Relaxed structures from a DFT study of these cases:
- bis(ethylcyclopentadienyl)ruthenium adsorbed on a full inhibitor layer of p-toluidine (bound by toluidine → C7H8N* + ½ H2; 1.9 per nm²) on bare Ru(0001)
- the reaction Ru(EtCp)2 → C14H17Ru* + H* (by C-H scission; Ru(EtCp)2 = bis(ethylcyclopentadienyl)ruthenium) at a full inhibitor layer of p-toluidine (bound by toluidine → C7H8N* + ½ H2; 1.9 per nm²) on bare Ru(0001)
- the reaction [C7H7N]H* + Ru(EtCp)2 → [C7H7N]Ru(EtCp)* + EtCpH (Ru(EtCp)2 = bis(ethylcyclopentadienyl)ruthenium) at a full inhibitor layer of p-toluidine (bound by toluidine → C7H8N* + ½ H2; 1.9 per nm²) on bare Ru(0001)
- bis(ethylcyclopentadienyl)ruthenium adsorbed on a full inhibitor layer of p-toluidine (bound by toluidine → C7H8N* + ½ H2; 1.9 per nm²), less one molecule per cell, on bare Ru(0001)
- the reaction Ru(EtCp)2 → C14H17Ru* + H* (by C-H scission; Ru(EtCp)2 = bis(ethylcyclopentadienyl)ruthenium) at a full inhibitor layer of p-toluidine (bound by toluidine → C7H8N* + ½ H2; 1.9 per nm²), less one molecule per cell, on bare Ru(0001)

They can include metastable forms and reference structures, such as a clean host or a free molecule. Learned potentials proposed many of the starting structures, and made any amorphous part.

A slab (C35H42N3Ru101), relaxed in r2SCAN+rVV10 with the first 50 atoms held:
181
Lattice="13.485 0 0 -6.7425 11.6784 0 0 0 30" pbc="T T F"
Ru 0 1.557 6
Ru 2.697 1.557 6
Ru 5.394 1.557 6
Ru 8.091 1.557 6
Ru 10.788 1.557 6
Ru -1.349 3.893 6
Ru 1.348 3.893 6
Ru 4.045 3.893 6
Ru 6.742 3.893 6
Ru 9.439 3.893 6
Ru -2.697 6.229 6
Ru 0 6.229 6
Ru 2.697 6.229 6
Ru 5.394 6.229 6
Ru 8.091 6.229 6
Ru -4.046 8.564 6
Ru -1.349 8.564 6
Ru 1.348 8.564 6
Ru 4.045 8.564 6
Ru 6.742 8.564 6
Ru -5.394 10.9 6
Ru -2.697 10.9 6
Ru 0 10.9 6
Ru 2.697 10.9 6
Ru 5.394 10.9 6
Ru 1.348 0.779 8.126
Ru 4.045 0.779 8.126
Ru 6.742 0.779 8.126
Ru 9.439 0.779 8.126
Ru 12.136 0.779 8.126
Ru 0 3.114 8.126
Ru 2.697 3.114 8.126
Ru 5.394 3.114 8.126
Ru 8.091 3.114 8.126
Ru 10.788 3.114 8.126
Ru -1.349 5.45 8.126
Ru 1.348 5.45 8.126
Ru 4.045 5.45 8.126
Ru 6.742 5.45 8.126
Ru 9.439 5.45 8.126
Ru -2.697 7.786 8.126
Ru 0 7.786 8.126
Ru 2.697 7.786 8.126
Ru 5.394 7.786 8.126
Ru 8.091 7.786 8.126
Ru -4.046 10.121 8.126
Ru -1.349 10.121 8.126
Ru 1.348 10.121 8.126
Ru 4.045 10.121 8.126
Ru 6.742 10.121 8.126
Ru 8.092 1.565 10.221
Ru 1.352 3.893 10.244
Ru 9.44 3.895 10.244
Ru 0.007 6.22 10.22
Ru -5.405 10.899 10.22
Ru 5.393 10.898 10.243
Ru -0.005 1.555 10.254
Ru 2.698 1.55 10.263
Ru 5.388 1.564 10.253
Ru 10.788 1.562 10.253
Ru -1.342 3.889 10.253
Ru 4.045 3.896 10.255
Ru 6.743 3.889 10.257
Ru -2.691 6.229 10.263
Ru 2.696 6.231 10.257
Ru 5.395 6.229 10.27
Ru 8.089 6.228 10.255
Ru -4.047 8.555 10.252
Ru -1.349 8.559 10.253
Ru 1.36 8.564 10.253
Ru 4.047 8.561 10.256
Ru 6.748 8.565 10.258
Ru -2.7 10.904 10.251
Ru 0.006 10.901 10.255
Ru 2.694 10.902 10.261
Ru 1.331 0.814 12.314
Ru 6.725 0.772 12.297
Ru 9.482 0.775 12.312
Ru 12.137 0.802 12.292
Ru -0.02 3.1 12.293
Ru 2.731 3.137 12.279
Ru 10.813 3.099 12.291
Ru 5.355 3.151 12.306
Ru -1.369 5.413 12.317
Ru 4.085 5.444 12.302
Ru 6.728 5.477 12.302
Ru 9.401 5.47 12.281
Ru 8.083 7.733 12.309
Ru 0.005 7.804 12.289
Ru 2.75 7.794 12.309
Ru 5.377 7.755 12.304
Ru -4.028 10.106 12.29
Ru -1.348 10.12 12.281
Ru 4.053 10.08 12.279
Ru 4.04 0.795 12.353
Ru 8.103 3.146 12.37
Ru 1.381 5.425 12.377
Ru -2.705 7.767 12.354
Ru 1.375 10.115 12.351
Ru 6.708 10.111 12.374
C 2.621 0.033 14.428
C 8.167 0.033 14.429
C 6.889 0.709 14.416
C 6.848 2.147 14.383
C 9.288 2.263 14.424
C 0.005 4.816 14.427
C -1.332 6.924 14.426
C 1.162 6.965 14.38
C -0.094 7.673 14.406
C -5.306 9.519 14.356
C -4.072 10.264 14.406
C -6.617 11.576 14.437
C 1.332 0.689 14.463
N 3.8 0.721 14.477
C 9.379 0.824 14.458
C 8.033 2.96 14.517
C -1.276 5.479 14.465
C 1.249 5.533 14.526
N -2.508 7.617 14.478
C 6.886 10.14 14.522
N 1.435 10.347 14.477
H 8.235 8.457 14.618
H 12.689 0.398 14.739
H 3.612 1.691 14.734
H 5.903 2.618 14.668
H 10.182 2.818 14.719
H 0.019 3.763 14.721
H 2.051 7.536 14.663
H 2.37 10.025 14.733
H 6.025 0.185 14.804
H -3.26 6.983 14.754
H -0.092 8.685 14.794
H -3.197 9.775 14.82
H 10.27 0.37 14.88
H 1.285 1.69 14.883
H -2.125 4.949 14.888
H 7.054 4.808 15.04
H 5.777 8.364 15.03
H 2.514 3.874 15.056
H 8.817 4.886 15.065
H 3.333 5.437 15.066
H 4.831 9.853 15.094
C 7.959 4.244 15.294
C 2.389 4.935 15.302
C 5.818 9.425 15.301
H -1.273 10.025 15.993
H 7.955 4.044 16.373
H 2.208 5.019 16.382
H 6.014 9.499 16.379
H -4.424 8.414 16.664
H 1.623 8.921 16.853
H 4.713 0.735 16.966
C -1.214 10.337 17.025
H 9.368 6.061 17.12
H -0.523 7.657 17.13
H -2.485 6.728 17.206
H -5.286 10.917 17.171
C -1.613 11.604 17.546
H 1.897 7.342 17.609
C -4.472 8.879 17.635
C 1.431 8.321 17.745
C -3.236 6.161 17.759
H -2.847 5.159 17.947
C -4.922 10.21 17.903
C -0.078 8.191 17.973
C -0.724 9.531 18.103
Ru -2.824 10.041 18.456
H 1.913 8.815 18.591
H -0.274 7.594 18.869
C -4.058 8.277 18.866
C -1.379 11.591 18.955
C -3.594 6.866 19.061
C -0.831 10.316 19.297
C -4.788 10.439 19.307
H 5.161 0.722 19.641
H 9.099 6.302 19.571
H -2.736 6.862 19.74
H -5.041 11.349 19.83
C -4.252 9.252 19.897
H -0.541 9.993 20.286
H -4.038 9.106 20.946

A slab (C35H42N3Ru101), relaxed in r2SCAN+rVV10 with the first 50 atoms held:
181
Lattice="13.485 0 0 -6.7425 11.6784 0 0 0 30" pbc="T T F"
Ru 0 1.557 6
Ru 2.697 1.557 6
Ru 5.394 1.557 6
Ru 8.091 1.557 6
Ru 10.788 1.557 6
Ru -1.349 3.893 6
Ru 1.348 3.893 6
Ru 4.045 3.893 6
Ru 6.742 3.893 6
Ru 9.439 3.893 6
Ru -2.697 6.229 6
Ru 0 6.229 6
Ru 2.697 6.229 6
Ru 5.394 6.229 6
Ru 8.091 6.229 6
Ru -4.046 8.564 6
Ru -1.349 8.564 6
Ru 1.348 8.564 6
Ru 4.045 8.564 6
Ru 6.742 8.564 6
Ru -5.394 10.9 6
Ru -2.697 10.9 6
Ru 0 10.9 6
Ru 2.697 10.9 6
Ru 5.394 10.9 6
Ru 1.348 0.779 8.126
Ru 4.045 0.779 8.126
Ru 6.742 0.779 8.126
Ru 9.439 0.779 8.126
Ru 12.136 0.779 8.126
Ru 0 3.114 8.126
Ru 2.697 3.114 8.126
Ru 5.394 3.114 8.126
Ru 8.091 3.114 8.126
Ru 10.788 3.114 8.126
Ru -1.349 5.45 8.126
Ru 1.348 5.45 8.126
Ru 4.045 5.45 8.126
Ru 6.742 5.45 8.126
Ru 9.439 5.45 8.126
Ru -2.697 7.786 8.126
Ru 0 7.786 8.126
Ru 2.697 7.786 8.126
Ru 5.394 7.786 8.126
Ru 8.091 7.786 8.126
Ru -4.046 10.121 8.126
Ru -1.349 10.121 8.126
Ru 1.348 10.121 8.126
Ru 4.045 10.121 8.126
Ru 6.742 10.121 8.126
Ru 8.093 1.565 10.221
Ru 1.352 3.893 10.243
Ru 9.44 3.895 10.244
Ru 0.006 6.22 10.22
Ru -5.404 10.899 10.22
Ru 5.393 10.898 10.243
Ru 2.7 1.55 10.262
Ru -0.003 1.555 10.254
Ru 5.39 1.563 10.254
Ru 10.788 1.561 10.253
Ru -1.342 3.89 10.252
Ru 4.045 3.897 10.255
Ru 6.742 3.889 10.257
Ru -2.692 6.231 10.263
Ru 2.696 6.23 10.258
Ru 5.395 6.229 10.271
Ru 8.089 6.227 10.255
Ru -4.047 8.556 10.253
Ru -1.35 8.559 10.252
Ru 1.36 8.564 10.253
Ru 4.048 8.561 10.256
Ru 6.747 8.565 10.258
Ru -2.7 10.904 10.251
Ru 0.006 10.901 10.254
Ru 2.693 10.901 10.26
Ru 1.332 0.814 12.313
Ru 6.726 0.773 12.297
Ru 9.482 0.776 12.311
Ru 12.137 0.802 12.292
Ru -0.018 3.1 12.292
Ru 2.73 3.137 12.28
Ru 10.813 3.1 12.291
Ru 5.356 3.151 12.306
Ru -1.368 5.414 12.313
Ru 4.084 5.445 12.304
Ru 6.729 5.476 12.303
Ru 9.402 5.469 12.281
Ru 8.082 7.734 12.308
Ru 0.006 7.803 12.288
Ru 2.75 7.794 12.309
Ru 5.378 7.756 12.305
Ru -4.029 10.106 12.291
Ru -1.348 10.12 12.28
Ru 4.054 10.081 12.279
Ru 4.041 0.794 12.353
Ru 8.103 3.146 12.371
Ru 1.381 5.423 12.381
Ru -2.704 7.768 12.353
Ru 1.374 10.116 12.351
Ru 6.709 10.112 12.375
C 2.623 0.032 14.431
C 8.165 0.036 14.431
C 6.887 0.712 14.419
C 6.845 2.149 14.389
C 9.284 2.267 14.427
C 0.016 4.818 14.431
C -1.327 6.922 14.427
C 1.165 6.97 14.383
C -0.092 7.673 14.407
C -5.3 9.518 14.363
C -4.068 10.265 14.41
C -6.614 11.572 14.44
C 1.335 0.687 14.465
N 3.801 0.721 14.478
C 9.376 0.828 14.459
C 8.029 2.962 14.522
C -1.267 5.477 14.462
C 1.257 5.539 14.532
N -2.506 7.611 14.478
C 6.891 10.138 14.526
N 1.435 10.35 14.476
H 8.242 8.457 14.628
H 12.691 0.395 14.74
H 3.614 1.692 14.734
H 5.899 2.618 14.674
H 10.178 2.821 14.722
H 0.031 3.766 14.726
H 2.052 7.545 14.665
H 2.37 10.028 14.732
H 6.022 0.186 14.801
H -3.255 6.973 14.751
H -0.092 8.688 14.787
H -3.191 9.776 14.819
H 10.269 0.374 14.879
H 1.286 1.69 14.879
H -2.116 4.945 14.88
H 7.044 4.81 15.035
H 5.779 8.36 15.024
H 2.522 3.884 15.071
H 8.806 4.895 15.057
H 3.343 5.445 15.062
H 4.836 9.849 15.097
C 7.951 4.251 15.291
C 2.399 4.946 15.308
C 5.822 9.419 15.301
H -1.235 10.01 15.995
H 7.949 4.057 16.371
H 2.224 5.042 16.387
H 6.019 9.487 16.379
H -4.291 8.265 16.627
H 1.695 9.004 16.85
H 4.641 0.675 16.984
C -1.192 10.315 17.03
H 9.607 5.909 17.083
H -0.395 7.658 17.123
H -5.259 10.73 17.142
H -2.284 6.656 17.194
H 2.036 7.441 17.614
C -4.375 8.719 17.602
C -1.649 11.56 17.56
C -3.014 6.053 17.736
C 1.528 8.4 17.744
H -2.577 5.071 17.929
C -4.881 10.03 17.874
C 0.026 8.207 17.97
C -0.676 9.519 18.105
Ru -2.79 9.94 18.445
H 1.986 8.917 18.589
C -3.947 8.127 18.835
H -0.147 7.598 18.863
C -3.425 6.737 19.033
C -1.425 11.543 18.972
C -4.767 10.258 19.281
C -0.825 10.288 19.306
H 9.285 6.137 19.528
H 5.064 0.652 19.666
H -2.579 6.768 19.727
H -5.052 11.159 19.805
C -4.188 9.09 19.87
H -0.539 9.964 20.296
H -3.967 8.951 20.918

A slab (C35H42N3Ru101), relaxed in r2SCAN+rVV10 with the first 50 atoms held:
181
Lattice="13.485 0 0 -6.7425 11.6784 0 0 0 30" pbc="T T F"
Ru 0 1.557 6
Ru 2.697 1.557 6
Ru 5.394 1.557 6
Ru 8.091 1.557 6
Ru 10.788 1.557 6
Ru -1.349 3.893 6
Ru 1.348 3.893 6
Ru 4.045 3.893 6
Ru 6.742 3.893 6
Ru 9.439 3.893 6
Ru -2.697 6.229 6
Ru 0 6.229 6
Ru 2.697 6.229 6
Ru 5.394 6.229 6
Ru 8.091 6.229 6
Ru -4.046 8.564 6
Ru -1.349 8.564 6
Ru 1.348 8.564 6
Ru 4.045 8.564 6
Ru 6.742 8.564 6
Ru -5.394 10.9 6
Ru -2.697 10.9 6
Ru 0 10.9 6
Ru 2.697 10.9 6
Ru 5.394 10.9 6
Ru 1.348 0.779 8.126
Ru 4.045 0.779 8.126
Ru 6.742 0.779 8.126
Ru 9.439 0.779 8.126
Ru 12.136 0.779 8.126
Ru 0 3.114 8.126
Ru 2.697 3.114 8.126
Ru 5.394 3.114 8.126
Ru 8.091 3.114 8.126
Ru 10.788 3.114 8.126
Ru -1.349 5.45 8.126
Ru 1.348 5.45 8.126
Ru 4.045 5.45 8.126
Ru 6.742 5.45 8.126
Ru 9.439 5.45 8.126
Ru -2.697 7.786 8.126
Ru 0 7.786 8.126
Ru 2.697 7.786 8.126
Ru 5.394 7.786 8.126
Ru 8.091 7.786 8.126
Ru -4.046 10.121 8.126
Ru -1.349 10.121 8.126
Ru 1.348 10.121 8.126
Ru 4.045 10.121 8.126
Ru 6.742 10.121 8.126
Ru -0.003 1.559 10.241
Ru 8.097 1.565 10.223
Ru 10.788 1.559 10.247
Ru -1.348 3.891 10.243
Ru 1.353 3.901 10.236
Ru 9.439 3.895 10.241
Ru 0.002 6.226 10.227
Ru -4.049 8.562 10.25
Ru -5.399 10.908 10.214
Ru -2.696 10.906 10.248
Ru 5.391 10.904 10.233
Ru 2.698 1.557 10.253
Ru 5.397 1.567 10.255
Ru 4.041 3.905 10.252
Ru 6.739 3.9 10.253
Ru -2.696 6.229 10.251
Ru 2.712 6.222 10.255
Ru 5.368 6.22 10.28
Ru 8.096 6.23 10.262
Ru -1.349 8.559 10.254
Ru 1.358 8.563 10.26
Ru 4.05 8.555 10.266
Ru 6.739 8.558 10.259
Ru 0.013 10.903 10.257
Ru 2.696 10.899 10.253
Ru 4.067 0.796 12.328
Ru 6.748 0.776 12.291
Ru 9.519 0.764 12.349
Ru 12.164 0.8 12.279
Ru 1.339 0.853 12.319
Ru -0.024 3.122 12.274
Ru 5.385 3.137 12.3
Ru 10.797 3.076 12.28
Ru 2.711 3.157 12.294
Ru -1.39 5.382 12.346
Ru 1.352 5.441 12.349
Ru 6.766 5.481 12.308
Ru 9.412 5.462 12.275
Ru -2.732 7.786 12.339
Ru -0.016 7.79 12.301
Ru 2.737 7.798 12.295
Ru 5.376 7.778 12.319
Ru 8.097 7.763 12.285
Ru -4.031 10.13 12.289
Ru -1.344 10.123 12.277
Ru 1.364 10.091 12.349
Ru 4.058 10.088 12.273
Ru 6.734 10.131 12.317
Ru 8.096 3.131 12.369
Ru 4.114 5.501 12.601
H 4.03 3.855 13.427
C 9.585 1.97 14.334
C -0.414 4.757 14.338
C -5.33 9.69 14.339
C 2.71 0.129 14.418
C 0.22 0.153 14.373
C 7.006 0.715 14.408
C 7.136 2.154 14.41
H 6.964 5.4 14.41
C 0.911 6.825 14.378
C -1.57 6.947 14.432
C -0.288 7.619 14.413
C -4.06 10.362 14.404
C 6.899 10.391 14.438
C 1.462 11.582 14.43
C 9.5 0.546 14.468
N 3.921 0.749 14.46
C 1.463 0.859 14.457
C 8.411 2.815 14.499
C 0.895 5.383 14.455
C -1.622 5.505 14.471
C 4.818 6.115 14.544
N -2.698 7.701 14.481
N 1.338 10.227 14.484
H 10.537 2.427 14.627
H -0.456 3.701 14.626
H 8.139 8.633 14.607
H 12.803 0.695 14.676
H 3.796 1.741 14.662
H 6.269 2.729 14.735
H -3.495 7.109 14.721
H 1.821 7.332 14.68
H 6.095 0.283 14.812
H -0.232 8.622 14.822
H -3.209 9.828 14.812
H 2.232 9.812 14.754
H 1.475 1.867 14.852
H 8.986 4.868 14.941
H -2.519 5.034 14.853
C 6.203 5.982 14.945
H 4.815 10.219 14.924
H 3.592 11.667 14.875
H 5.704 8.712 14.968
H 1.745 3.591 15.23
C 5.775 9.77 15.198
H 2.841 4.948 15.327
C 8.604 3.973 15.446
C 1.8 4.666 15.406
C 4.233 6.827 15.66
H 3.194 7.09 15.778
H 7.666 4.238 15.932
H 9.318 3.698 16.232
C 6.489 6.684 16.176
H 8.244 7.871 16.32
H 5.913 9.886 16.283
H 3.659 2.474 16.441
H 1.461 4.854 16.433
H 8.521 6.173 16.6
C 5.228 7.197 16.616
Ru 5.124 5.08 16.655
H 6.327 2.348 16.838
C 7.82 6.983 16.803
C 4.234 3.095 17.108
C 5.643 3.028 17.32
H 5.062 7.801 17.496
C 3.705 4.075 17.996
H 2.668 4.351 18.089
C 5.976 3.97 18.335
C 7.778 7.252 18.302
H 7.114 8.084 18.544
H 6.967 4.147 18.727
H 8.773 7.509 18.668
C 4.777 4.626 18.764
H 7.428 6.375 18.846
H 3.266 6.948 18.862
C 3.365 6.442 19.825
C 4.646 5.619 19.878
H 5.515 6.281 19.875
H 2.483 5.814 19.96
H 3.355 7.196 20.613
H 4.686 5.075 20.83

A slab (C35H42N3Ru101), relaxed in r2SCAN+rVV10 with the first 50 atoms held:
181
Lattice="13.485 0 0 -6.7425 11.6784 0 0 0 30" pbc="T T F"
Ru 0 1.557 6
Ru 2.697 1.557 6
Ru 5.394 1.557 6
Ru 8.091 1.557 6
Ru 10.788 1.557 6
Ru -1.349 3.893 6
Ru 1.348 3.893 6
Ru 4.045 3.893 6
Ru 6.742 3.893 6
Ru 9.439 3.893 6
Ru -2.697 6.229 6
Ru 0 6.229 6
Ru 2.697 6.229 6
Ru 5.394 6.229 6
Ru 8.091 6.229 6
Ru -4.046 8.564 6
Ru -1.349 8.564 6
Ru 1.348 8.564 6
Ru 4.045 8.564 6
Ru 6.742 8.564 6
Ru -5.394 10.9 6
Ru -2.697 10.9 6
Ru 0 10.9 6
Ru 2.697 10.9 6
Ru 5.394 10.9 6
Ru 1.348 0.779 8.126
Ru 4.045 0.779 8.126
Ru 6.742 0.779 8.126
Ru 9.439 0.779 8.126
Ru 12.136 0.779 8.126
Ru 0 3.114 8.126
Ru 2.697 3.114 8.126
Ru 5.394 3.114 8.126
Ru 8.091 3.114 8.126
Ru 10.788 3.114 8.126
Ru -1.349 5.45 8.126
Ru 1.348 5.45 8.126
Ru 4.045 5.45 8.126
Ru 6.742 5.45 8.126
Ru 9.439 5.45 8.126
Ru -2.697 7.786 8.126
Ru 0 7.786 8.126
Ru 2.697 7.786 8.126
Ru 5.394 7.786 8.126
Ru 8.091 7.786 8.126
Ru -4.046 10.121 8.126
Ru -1.349 10.121 8.126
Ru 1.348 10.121 8.126
Ru 4.045 10.121 8.126
Ru 6.742 10.121 8.126
Ru -0.004 1.56 10.24
Ru 8.097 1.564 10.224
Ru 10.787 1.56 10.246
Ru -1.348 3.891 10.242
Ru 1.352 3.901 10.235
Ru 9.44 3.894 10.239
Ru 0.003 6.226 10.226
Ru -5.399 10.905 10.214
Ru 5.391 10.903 10.235
Ru 2.7 1.556 10.253
Ru 5.397 1.566 10.256
Ru 4.041 3.904 10.251
Ru 6.738 3.9 10.251
Ru -2.696 6.229 10.253
Ru 2.711 6.221 10.256
Ru 5.368 6.22 10.279
Ru 8.097 6.231 10.262
Ru -4.049 8.562 10.252
Ru -1.348 8.559 10.254
Ru 1.359 8.563 10.261
Ru 4.049 8.555 10.266
Ru 6.74 8.558 10.26
Ru -2.697 10.905 10.252
Ru 0.013 10.904 10.258
Ru 2.696 10.9 10.254
Ru 4.062 0.796 12.332
Ru 6.747 0.779 12.292
Ru 12.162 0.8 12.28
Ru 1.337 0.85 12.308
Ru -0.022 3.122 12.274
Ru 5.389 3.134 12.3
Ru 10.798 3.077 12.279
Ru 2.707 3.153 12.291
Ru -1.389 5.385 12.344
Ru 1.355 5.44 12.35
Ru 6.766 5.482 12.305
Ru 9.415 5.461 12.275
Ru -2.727 7.789 12.338
Ru -0.013 7.793 12.298
Ru 2.738 7.799 12.297
Ru 5.376 7.779 12.316
Ru 8.098 7.763 12.287
Ru -4.034 10.13 12.294
Ru -1.345 10.124 12.278
Ru 1.359 10.098 12.349
Ru 4.055 10.086 12.275
Ru 6.731 10.127 12.324
Ru 9.518 0.766 12.352
Ru 8.093 3.129 12.368
Ru 4.117 5.496 12.587
H 4.028 3.847 13.412
C 9.618 1.972 14.342
C -0.391 4.763 14.346
C 0.173 0.13 14.359
C 2.665 0.131 14.417
C 1.411 0.849 14.444
C 7.009 0.778 14.415
C 7.175 2.215 14.44
H 6.995 5.388 14.375
C 0.941 6.823 14.376
C -1.54 6.957 14.429
C -0.256 7.622 14.41
C -5.357 9.68 14.374
C -4.09 10.363 14.415
C 1.446 11.617 14.43
C 9.498 0.551 14.472
N 3.864 0.775 14.463
C 8.464 2.845 14.503
C 0.92 5.381 14.463
C -1.596 5.514 14.47
C 4.837 6.07 14.526
N -2.667 7.713 14.478
N 1.297 10.263 14.479
C 6.867 10.37 14.452
H 3.7 1.767 14.644
H 10.581 2.406 14.632
H -0.44 3.707 14.633
H 12.75 0.669 14.651
H -3.461 7.116 14.713
H 1.852 7.331 14.675
H 8.12 8.628 14.658
H 6.092 0.362 14.823
H 1.413 1.856 14.841
H 6.326 2.806 14.783
H 9.042 4.927 14.837
H -0.197 8.627 14.817
H -3.232 9.84 14.823
H 2.178 9.832 14.764
H -2.491 5.048 14.858
C 6.225 5.953 14.918
H 4.77 10.173 14.864
H 3.576 11.651 14.88
H 5.679 8.682 14.976
C 5.726 9.746 15.185
H 1.68 3.585 15.322
H 2.882 4.852 15.258
C 8.693 4.044 15.387
C 1.828 4.662 15.412
C 4.244 6.748 15.656
H 3.202 6.989 15.778
H 7.772 4.317 15.893
H 8.483 7.451 16.149
H 9.439 3.808 16.156
C 6.505 6.639 16.16
H 4.609 2.037 16.341
H 5.819 9.886 16.27
H 1.573 4.946 16.442
Ru 5.193 5 16.628
C 5.235 7.122 16.612
C 7.825 6.9 16.831
C 4.811 2.829 17.046
H 8.341 5.959 17.034
H 7.036 2.751 17.22
C 6.102 3.201 17.519
H 5.06 7.707 17.503
H 2.781 3.559 17.606
C 3.849 3.617 17.737
H 7.278 8.684 17.943
C 7.703 7.695 18.124
H 2.728 6.578 18.222
C 5.931 4.22 18.501
C 4.529 4.486 18.645
H 8.683 7.834 18.581
H 7.062 7.18 18.843
H 1.838 5.277 19.01
H 6.719 4.706 19.059
C 2.598 6.045 19.165
C 3.916 5.435 19.625
H 4.638 6.228 19.841
H 2.212 6.744 19.908
H 3.759 4.904 20.572

A slab (C35H42N3Ru101), relaxed in r2SCAN+rVV10 with the first 50 atoms held:
181
Lattice="13.485 0 0 -6.7425 11.6784 0 0 0 30" pbc="T T F"
Ru 0 1.557 6
Ru 2.697 1.557 6
Ru 5.394 1.557 6
Ru 8.091 1.557 6
Ru 10.788 1.557 6
Ru -1.349 3.893 6
Ru 1.348 3.893 6
Ru 4.045 3.893 6
Ru 6.742 3.893 6
Ru 9.439 3.893 6
Ru -2.697 6.229 6
Ru 0 6.229 6
Ru 2.697 6.229 6
Ru 5.394 6.229 6
Ru 8.091 6.229 6
Ru -4.046 8.564 6
Ru -1.349 8.564 6
Ru 1.348 8.564 6
Ru 4.045 8.564 6
Ru 6.742 8.564 6
Ru -5.394 10.9 6
Ru -2.697 10.9 6
Ru 0 10.9 6
Ru 2.697 10.9 6
Ru 5.394 10.9 6
Ru 1.348 0.779 8.126
Ru 4.045 0.779 8.126
Ru 6.742 0.779 8.126
Ru 9.439 0.779 8.126
Ru 12.136 0.779 8.126
Ru 0 3.114 8.126
Ru 2.697 3.114 8.126
Ru 5.394 3.114 8.126
Ru 8.091 3.114 8.126
Ru 10.788 3.114 8.126
Ru -1.349 5.45 8.126
Ru 1.348 5.45 8.126
Ru 4.045 5.45 8.126
Ru 6.742 5.45 8.126
Ru 9.439 5.45 8.126
Ru -2.697 7.786 8.126
Ru 0 7.786 8.126
Ru 2.697 7.786 8.126
Ru 5.394 7.786 8.126
Ru 8.091 7.786 8.126
Ru -4.046 10.121 8.126
Ru -1.349 10.121 8.126
Ru 1.348 10.121 8.126
Ru 4.045 10.121 8.126
Ru 6.742 10.121 8.126
Ru 8.087 1.565 10.222
Ru 1.35 3.886 10.239
Ru 9.437 3.893 10.247
Ru 0.005 6.221 10.218
Ru 6.745 8.559 10.248
Ru -5.393 10.898 10.23
Ru 5.394 10.899 10.239
Ru 0.001 1.553 10.257
Ru 2.694 1.55 10.258
Ru 5.389 1.564 10.256
Ru 10.788 1.563 10.255
Ru -1.343 3.886 10.253
Ru 4.041 3.896 10.259
Ru 6.742 3.886 10.255
Ru -2.695 6.231 10.261
Ru 2.695 6.229 10.256
Ru 5.391 6.221 10.269
Ru 8.088 6.226 10.255
Ru -4.048 8.559 10.257
Ru -1.354 8.561 10.254
Ru 1.358 8.564 10.252
Ru 4.045 8.559 10.252
Ru -2.706 10.894 10.257
Ru 0.004 10.899 10.255
Ru 2.691 10.902 10.261
Ru 4.038 0.79 12.296
Ru 6.707 0.77 12.309
Ru 9.478 0.778 12.303
Ru 12.145 0.811 12.291
Ru -0.013 3.101 12.295
Ru 2.738 3.105 12.286
Ru 5.345 3.133 12.316
Ru 10.81 3.105 12.293
Ru -1.365 5.413 12.304
Ru 4.081 5.443 12.304
Ru 6.728 5.477 12.301
Ru 9.402 5.466 12.279
Ru 8.074 7.734 12.309
Ru 0.004 7.802 12.294
Ru 2.748 7.801 12.307
Ru 5.37 7.753 12.299
Ru -1.366 10.127 12.286
Ru 1.37 10.119 12.349
Ru 4.056 10.084 12.277
Ru 6.715 10.107 12.323
Ru 1.358 0.801 12.361
Ru 8.099 3.148 12.387
Ru 1.375 5.419 12.365
Ru -2.712 7.764 12.358
Ru -4.024 10.126 12.355
C 0.269 0.057 14.335
C -5.372 9.546 14.305
C 8.144 0.066 14.416
C 6.853 0.726 14.43
C 9.347 0.871 14.444
C 6.797 2.165 14.4
C 9.237 2.313 14.43
C 0.106 4.843 14.424
C -1.336 6.882 14.424
C 1.147 7.056 14.369
C -0.139 7.694 14.413
C 6.872 10.286 14.426
C 1.539 0.735 14.508
C 7.975 2.989 14.538
C -1.21 5.444 14.45
C 1.306 5.627 14.508
N -2.544 7.52 14.482
H 8.058 8.469 14.534
C -4.096 10.185 14.518
N 1.439 10.376 14.472
H 12.858 0.635 14.6
H 2.01 7.668 14.647
H 5.845 2.616 14.696
H 10.125 2.873 14.731
H 0.177 3.797 14.732
H -3.276 6.845 14.708
H 2.384 10.077 14.715
H -0.195 8.71 14.782
H 6.011 0.186 14.859
H 10.239 0.43 14.88
H 1.492 1.735 14.932
H -2.029 4.873 14.88
H 3.41 5.635 14.95
H -3.315 9.54 14.889
H 2.657 4.04 15.044
H 6.98 4.838 15.03
H 4.804 10.181 15.022
C -4.08 11.58 15.017
H 8.741 4.924 15.086
H 5.659 8.64 15.104
C 7.882 4.28 15.304
C 2.498 5.102 15.25
C 5.766 9.716 15.272
N 3.465 0.368 15.9
H -2.013 8.98 16.149
H 2.366 5.23 16.332
H 5.962 9.887 16.34
H 7.859 4.089 16.385
H 0.315 10.253 16.38
H 4.647 4.003 16.539
H 2.668 2.28 16.555
H -4.081 7.929 16.786
H -4.929 9.459 16.951
C -1.674 9.514 17.027
C -0.438 10.18 17.155
C 4.435 3.234 17.272
C 3.081 2.656 17.503
C -4.598 8.576 17.498
Ru -2.152 11.655 17.472
H 0.609 1.306 17.904
H 2.368 3.389 17.907
H 8.005 8.046 17.863
H -5.404 11.386 17.866
C 5.357 2.602 18.032
H 6.42 2.805 18.041
C -2.428 9.664 18.247
C 1.024 0.513 18.531
C 3.336 1.514 18.472
C -0.389 10.769 18.455
C -3.686 8.967 18.65
C 4.713 1.584 18.853
H 0.425 11.355 18.855
C -1.594 10.424 19.133
H 0.226 0.147 19.181
H -3.399 8.067 19.21
C 2.215 1.024 19.339
H -4.227 9.601 19.36
H 5.112 1.281 19.814
H 2.581 0.236 20.004
H 1.876 1.843 19.993
H -1.863 10.693 20.145
